Computed values

scalar-relativistic Hartree-Fock run on free pair of neutral krypton and ruthenium atoms, lowest-energy state found, classical scattering from the repulsive branch, as a function of c.m. collision energy (remark: not checked against measurements) finished: σ_MT(E = 100 eV) = 4.81 Å², σ_MT(E = 300 eV) = 3.03 Å², σ_MT(E = 1000 eV) = 1.65 Å², σ_MT(E = 3000 eV) = 0.858 Å²
scalar-relativistic r2SCAN run on free pair of neutral nickel and rhodium atoms, lowest-energy state found, classical scattering from the repulsive branch, as a function of c.m. collision energy (remark: not checked against measurements) finished: σ_MT(E = 100 eV) = 3.83 Å², σ_MT(E = 300 eV) = 2.45 Å², σ_MT(E = 1000 eV) = 1.39 Å², σ_MT(E = 3000 eV) = 0.760 Å²
scalar-relativistic LDA run on free pair of neutral cobalt and thallium atoms, lowest-energy state found, classical scattering from the repulsive branch, as a function of c.m. collision energy (remark: not checked against measurements) finished: σ_MT(E = 100 eV) = 4.62 Å², σ_MT(E = 300 eV) = 2.94 Å², σ_MT(E = 1000 eV) = 1.65 Å², σ_MT(E = 3000 eV) = 0.920 Å²
scalar-relativistic CCSD(T) run on free pair of neutral gallium and cesium atoms, lowest-energy state found, classical scattering from the repulsive branch, as a function of c.m. collision energy (remark: not checked against measurements) finished: σ_MT(E = 100 eV) = 4.97 Å², σ_MT(E = 300 eV) = 3.03 Å², σ_MT(E = 1000 eV) = 1.68 Å², σ_MT(E = 3000 eV) = 0.880 Å²
scalar-relativistic MP2 run on free pair of neutral oxygen and silicon atoms, lowest-energy state found, classical scattering from the repulsive branch, as a function of c.m. collision energy (remark: not checked against measurements) finished: σ_MT(E = 100 eV) = 2.02 Å², σ_MT(E = 300 eV) = 1.06 Å², σ_MT(E = 1000 eV) = 0.442 Å², σ_MT(E = 3000 eV) = 0.174 Å²
scalar-relativistic LDA run on free pair of neutral neon and osmium atoms, lowest-energy state found, classical scattering from the repulsive branch, as a function of c.m. collision energy (remark: not checked against measurements) finished: σ_MT(E = 100 eV) = 3.28 Å², σ_MT(E = 300 eV) = 1.99 Å², σ_MT(E = 1000 eV) = 1.05 Å², σ_MT(E = 3000 eV) = 0.525 Å²
scalar-relativistic ωB97M-V run on free pair of neutral nitrogen and ruthenium atoms, lowest-energy state found, classical scattering from the repulsive branch, as a function of c.m. collision energy (remark: not checked against measurements) finished: σ_MT(E = 100 eV) = 2.34 Å², σ_MT(E = 300 eV) = 1.49 Å², σ_MT(E = 1000 eV) = 0.752 Å², σ_MT(E = 3000 eV) = 0.336 Å²
scalar-relativistic Hartree-Fock run on free pair of neutral silicon and antimony atoms, lowest-energy state found, classical scattering from the repulsive branch, as a function of c.m. collision energy (remark: not checked against measurements) finished: σ_MT(E = 100 eV) = 4.08 Å², σ_MT(E = 300 eV) = 2.42 Å², σ_MT(E = 1000 eV) = 1.25 Å²
scalar-relativistic PBE0 run on free pair of neutral tin and gold atoms, lowest-energy state found, classical scattering from the repulsive branch, as a function of c.m. collision energy (remark: not checked against measurements) finished: σ_MT(E = 100 eV) = 5.76 Å², σ_MT(E = 300 eV) = 3.82 Å², σ_MT(E = 1000 eV) = 2.20 Å², σ_MT(E = 3000 eV) = 1.24 Å²
scalar-relativistic CCSD(T) run on free pair of neutral neon and zinc atoms, lowest-energy state found, classical scattering from the repulsive branch, as a function of c.m. collision energy (remark: not checked against measurements) finished: σ_MT(E = 100 eV) = 2.67 Å², σ_MT(E = 300 eV) = 1.55 Å², σ_MT(E = 1000 eV) = 0.722 Å², σ_MT(E = 3000 eV) = 0.331 Å²
scalar-relativistic r2SCAN run on free pair of neutral helium and aluminum atoms, lowest-energy state found, classical scattering from the repulsive branch, as a function of c.m. collision energy (remark: not checked against measurements) finished: σ_MT(E = 100 eV) = 1.11 Å², σ_MT(E = 300 eV) = 0.451 Å², σ_MT(E = 1000 eV) = 0.133 Å², σ_MT(E = 3000 eV) = 0.0380 Å²
scalar-relativistic CCSD(T) run on free pair of neutral arsenic and palladium atoms, lowest-energy state found, classical scattering from the repulsive branch, as a function of c.m. collision energy (remark: not checked against measurements) finished: σ_MT(E = 100 eV) = 4.39 Å², σ_MT(E = 300 eV) = 2.88 Å², σ_MT(E = 1000 eV) = 1.57 Å², σ_MT(E = 3000 eV) = 0.832 Å²